Simulation summary

Crystal, Space group, System, Functional, Remark, Result
beta-silicon nitride, -, "Au incorporated on the Si sublattice (AuSi), total spin moment of 1 μB in the -2 charge state and 0 μB in the -3 charge state", DFT-HSE06, such values missed their lab check, "Franck–Condon energy E_FC in final charge state -2, from the ground-state geometry of initial charge state -3 0.98 eV; Huang–Rhys factor for lattice relaxation after the charge-state change -3 → -2, evaluated in charge state -2 56; effective harmonic phonon energy of the q = -2 potential energy curve in the -2/-3 configuration coordinate diagram 14 meV; Franck–Condon energy E_FC in final charge state -3, from the ground-state geometry of initial charge state -2 0.88 eV; Huang–Rhys factor for lattice relaxation after the charge-state change -2 → -3, evaluated in charge state -3 46; effective harmonic phonon energy of the q = -3 potential energy curve in the -2/-3 configuration coordinate diagram 15 meV"
4H-silicon carbide, -, "vacancy–Cl defect pair (VC–ClC), hh configuration (hexagonal C site + hexagonal C site), total magnetic moment 0 μB for q = +1 and 1 μB for q = 0", DFT-r2SCAN, such values missed their lab check, "Franck–Condon energy E_FC in final charge state +1, from the ground-state geometry of initial charge state 0 0.70 eV; Huang–Rhys factor for lattice relaxation after the charge-state change 0 → +1, evaluated in charge state +1 13; effective harmonic phonon energy of the q = +1 potential energy curve in the +1/0 configuration coordinate diagram 52 meV; Franck–Condon energy E_FC in final charge state 0, from the ground-state geometry of initial charge state +1 0.45 eV; Huang–Rhys factor for lattice relaxation after the charge-state change +1 → 0, evaluated in charge state 0 8.5; effective harmonic phonon energy of the q = 0 potential energy curve in the +1/0 configuration coordinate diagram 46 meV"
m-hafnium dioxide, -, "Os incorporated on the Hf sublattice (OsHf), total spin moment of 3 μB in the +1 charge state and 2 μB in the 0 charge state", DFT-HSE06, such values missed their lab check, "Franck–Condon energy E_FC in final charge state +1, from the ground-state geometry of initial charge state 0 0.82 eV; Huang–Rhys factor for lattice relaxation after the charge-state change 0 → +1, evaluated in charge state +1 16; effective harmonic phonon energy of the q = +1 potential energy curve in the +1/0 configuration coordinate diagram 42 meV; Franck–Condon energy E_FC in final charge state 0, from the ground-state geometry of initial charge state +1 0.84 eV; Huang–Rhys factor for lattice relaxation after the charge-state change +1 → 0, evaluated in charge state 0 17; effective harmonic phonon energy of the q = 0 potential energy curve in the +1/0 configuration coordinate diagram 42 meV"
monoclinic zirconium oxide, -, "Rh incorporated on the Zr sublattice (RhZr), spin-polarized, total moment 1 μB at charge state -4 and 0 μB at charge state -5, not the lowest-energy structure but a metastable one at charge state -5", DFT-r2SCAN, one charge is never the lowest (negative U); it has rearranged away from the named sites; one charge would lose its carrier to a band; such values missed their lab check, "Franck–Condon energy E_FC in final charge state -4, from the ground-state geometry of initial charge state -5 1.44 eV"
α-quartz silicon dioxide, -, "Sn–Mg defect pair (SnSi–MgSi), spin-polarized, total moment 2 μB at charge state +2 and 1 μB at charge state +1, not the lowest-energy structure but a metastable one at charge state +1", DD-r2SCAN, it has rearranged away from the named sites; the same atoms are lower as another defect; such values missed their lab check, "Franck–Condon energy E_FC in final charge state +2, from the ground-state geometry of initial charge state +1 1.65 eV; Huang–Rhys factor for lattice relaxation after the charge-state change +1 → +2, evaluated in charge state +2 40; effective harmonic phonon energy of the q = +2 potential energy curve in the +2/+1 configuration coordinate diagram 35 meV; Franck–Condon energy E_FC in final charge state +1, from the ground-state geometry of initial charge state +2 1.77 eV; Huang–Rhys factor for lattice relaxation after the charge-state change +2 → +1, evaluated in charge state +1 36; effective harmonic phonon energy of the q = +1 potential energy curve in the +2/+1 configuration coordinate diagram 43 meV"
alpha-aluminium oxide, -, "Rh at an interstitial site (Rh_i), total spin moment of 2 μB in the +1 charge state and 1 μB in the 0 charge state", DFT-HSE06, such values missed their lab check, "Franck–Condon energy E_FC in final charge state +1, from the ground-state geometry of initial charge state 0 2.27 eV; Huang–Rhys factor for lattice relaxation after the charge-state change 0 → +1, evaluated in charge state +1 80; effective harmonic phonon energy of the q = +1 potential energy curve in the +1/0 configuration coordinate diagram 24 meV; Franck–Condon energy E_FC in final charge state 0, from the ground-state geometry of initial charge state +1 1.95 eV; Huang–Rhys factor for lattice relaxation after the charge-state change +1 → 0, evaluated in charge state 0 61; effective harmonic phonon energy of the q = 0 potential energy curve in the +1/0 configuration coordinate diagram 27 meV"
IGZO (InGaZnO4), P2/m, "Pt incorporated on the Ga sublattice (PtGa), no cation disorder, net spin moment per supercell 1 μB in charge state 0 and 0 μB in charge state -1", DFT-HSE06, such values missed their lab check, "Franck–Condon energy E_FC in final charge state 0, from the ground-state geometry of initial charge state -1 1.23 eV; Huang–Rhys factor for lattice relaxation after the charge-state change -1 → 0, evaluated in charge state 0 34; effective harmonic phonon energy of the q = 0 potential energy curve in the 0/-1 configuration coordinate diagram 32 meV; Franck–Condon energy E_FC in final charge state -1, from the ground-state geometry of initial charge state 0 1.17 eV; Huang–Rhys factor for lattice relaxation after the charge-state change 0 → -1, evaluated in charge state -1 44; effective harmonic phonon energy of the q = -1 potential energy curve in the 0/-1 configuration coordinate diagram 23 meV"
hexagonal gallium(III) nitride, -, "Au at an interstitial site (Au_i), spin-polarized, total moment 0 μB at charge state +1 and 1 μB at charge state 0, not the lowest-energy structure but a metastable one at charge state +1", DFT-HSE06, from an extrapolated curve; such values missed their lab check, "Franck–Condon energy E_FC in final charge state 0, from the ground-state geometry of initial charge state +1 1.14 eV"
diamond cubic silicon, -, "Ir at an interstitial site (Ir_i), total spin moment of 0 μB in the +1 charge state and 1 μB in the 0 charge state", DD-r2SCAN, the spin is unsure; such values missed their lab check, "Franck–Condon energy E_FC in final charge state +1, from the ground-state geometry of initial charge state 0 0.10 eV; Huang–Rhys factor for lattice relaxation after the charge-state change 0 → +1, evaluated in charge state +1 6.2; effective harmonic phonon energy of the q = +1 potential energy curve in the +1/0 configuration coordinate diagram 15 meV; Franck–Condon energy E_FC in final charge state 0, from the ground-state geometry of initial charge state +1 0.10 eV; Huang–Rhys factor for lattice relaxation after the charge-state change +1 → 0, evaluated in charge state 0 7.0; effective harmonic phonon energy of the q = 0 potential energy curve in the +1/0 configuration coordinate diagram 14 meV"
β-Ga2O3, C2/m, "Mg on Ga's site, on the Ga site with 6 O neighbours at a mean 2.00 Å, net spin 1 μB at charge 0 and 0 μB at charge -1", DFT-r2SCAN, this level is far from its measurements; from an extrapolated curve; such values missed their lab check, "Franck–Condon energy E_FC in final charge state 0, from the ground-state geometry of initial charge state -1 0.39 eV; Huang–Rhys factor for lattice relaxation after the charge-state change -1 → 0, evaluated in charge state 0 6.9"
hexagonal lanthanum(III) oxide, P-3m1, "H at an interstitial site (H_i), total spin moment of 0 μB in the +1 charge state and 1 μB in the 0 charge state", HISS, one charge is never the lowest (negative U); from an extrapolated curve; such values missed their lab check, "Franck–Condon energy E_FC in final charge state 0, from the ground-state geometry of initial charge state +1 0.95 eV; Huang–Rhys factor for lattice relaxation after the charge-state change +1 → 0, evaluated in charge state 0 29"